DFT results

Q: What does HSE06+D3 give for rhombohedral CdInSbTe (R3m)?
A: The energy of formation is -0.28 eV per atom.

Task: estimate the r2SCAN result for triclinic Ba₄ZrN₄ (P1̄).
Answer: energy of formation -1.01 eV per atom

Q: What does HSE06 give for Sr₃Sc₂Ge₃O₁₂ garnet?
A: The energy of formation is -2.76 eV per atom.

Task: estimate the HSEsol result for orthorhombic Cs₂P₃ (Fmmm).
Answer: energy of formation -0.52 eV per atom

Task: estimate the r2SCAN+rVV10 result for orthorhombic Ti₃GeO₈ (Immm).
Answer: energy of formation -2.98 eV per atom

Task: estimate the r2SCAN result for monoclinic YScAl₂C₂O₂ (Cm) (treated as non-magnetic).
Answer: energy of formation -1.89 eV per atom

Q: What does r2SCAN give for Sr5Ir6O18 (Im-3)?
A: The energy of formation is -1.58 eV per atom.

Q: What does r2SCAN+rVV10 give for PbS3 (P21/m)?
A: The energy of formation is -0.25 eV per atom.

Task: estimate the HSE06+D3 result for rhombohedral gallium(II) sulfide (R3m).
Answer: energy of formation -0.77 eV per atom
In experiments on GaS (P63/mmc), the formation enthalpy is -209.3 kJ/mol (298 K).

Task: estimate the r2SCAN+U result for KMn3O6 (Cm).
Answer: energy of formation -1.97 eV per atom

Q: What does r2SCAN+rVV10 give for Ba3SrCa2W2O12 (Pm)?
A: The energy of formation is -3.13 eV per atom.

Q: What does r2SCAN give for Pt5Ge (C2/m)?
A: The energy of formation is -0.13 eV per atom.

Q: What does r2SCAN give for cubic Cu₆MnNbSe₈ (F4̄3m)?
A: The energy of formation is -0.48 eV per atom.

Q: What does r2SCAN give for inverse perovskite Ba₃PbO?
A: The energy of formation is -1.61 eV per atom.

Q: What does r2SCAN give for tetragonal MnFeGa (P4/nmm)?
A: The energy of formation is -0.12 eV per atom.

Q: What does optB86b-vdW give for orthorhombic Na₂TlCl₃ (Pmc2₁)?
A: The energy of formation is -1.67 eV per atom.

Q: What does r2SCANh give for Bi4Ge3O12 (I-43d)?
A: The energy of formation is -1.59 eV per atom.

Task: estimate the r2SCAN result for cubic RhCu₇ (Fm3̄m).
Answer: energy of formation 0.00 eV per atom

Q: What does r2SCAN give for orthorhombic Y₂Pt₃Ge₅ (Ibam)?
A: The energy of formation is -0.82 eV per atom.

Q: What does r2SCAN give for TiNb3C4 (Cmmm)?
A: The energy of formation is -0.74 eV per atom.

Task: estimate the HSE06 result for orthorhombic CaTi₂SnO₆ (Amm2).
Answer: energy of formation -2.82 eV per atom

Q: What does r2SCAN give for orthorhombic Sc₂ZrN₂ (Immm)?
A: The energy of formation is -1.68 eV per atom.

Task: estimate the HSE06 result for monoclinic Ag₂ZnSiTe₂S₂ (C2).
Answer: energy of formation -0.41 eV per atom

Task: estimate the r2SCAN result for tetragonal Ti₄Cd₃ (I4/mmm).
Answer: energy of formation -0.07 eV per atom

Q: What does r2SCAN give for AuTa3O8 (Ibam)?
A: The energy of formation is -2.58 eV per atom.

Task: estimate the r2SCAN result for orthorhombic ordered Mg₀.₅Cd₀.₅Se (Pna2₁).
Answer: energy of formation -1.12 eV per atom

Task: estimate the HSE06 result for orthorhombic ordered Cd₀.₇₅Zn₀.₂₅O (Pmn2₁).
Answer: energy of formation -1.14 eV per atom

Task: estimate the r2SCAN result for Sc3MoN4 (I-43m).
Answer: energy of formation -1.81 eV per atom

Task: estimate the r2SCAN+rVV10 result for cubic thallium tantalum selenide (I4̄3m).
Answer: energy of formation -0.68 eV per atom

Q: What does PBE0 give for orthorhombic Rb₂BaO₂ (Pbcn)?
A: The energy of formation is -1.55 eV per atom.

Q: What does r2SCAN+rVV10 give for AgMg2GaSe4 (Pmn21)?
A: The energy of formation is -0.98 eV per atom.

Q: What does r2SCAN give for orthorhombic RuTa₂O₇F (Cmmm)?
A: The energy of formation is -2.49 eV per atom.